Simulation summary

Crystal, Space group, Theory, Mean electron effective mass [m_e], experiment
RbHgI, No. 129, r2SCAN+rVV10, 0.40, -
BaCaCrF7, No. 14, r2SCAN+U, 11.00, -
LuAgO2, No. 194, r2SCAN, 0.55, -
TlFe2Cl6, No. 5, r2SCAN+U+rVV10, 12.00, -
Sr2Mn(BO3)2, No. 12, r2SCAN+U, 0.59, -
K2AgP, No. 63, r2SCAN+rVV10, 0.39, -
Cu2HfTeSeS, C2/m, r2SCAN, 0.59, -
K2CdSi, No. 63, r2SCAN, 0.57, -
Na2LaCeSe4, No. 10, r2SCAN+rVV10, 7.20, -
FePS, No. 14, r2SCAN, 2.00, -
TlIn2UCl8, P2/m, r2SCAN+rVV10, 6.00, -
LaY2NpO8, P2/m, r2SCAN, 3.20, -
LiUF4, No. 15, r2SCAN+U, 0.75, -
CdTe, I4/m, r2SCAN+rVV10, 0.16, "CdTe (zincblende, F-43m): electron mass = 0.1 m_e"
KHgBr2Cl, No. 11, r2SCAN+rVV10, 0.45, -
RbTl2MoCl8, No. 10, r2SCAN+U+rVV10, 2.00, -